Calculations on neutral La on the Sr site in SrLaSi₃ (No. 63) (pure-element reservoirs, 30-atom supercell) with OFR2 (remark: doubtful: it includes the strain energy of another functional's geometry) yield a formation energy E_f of -0.5 eV.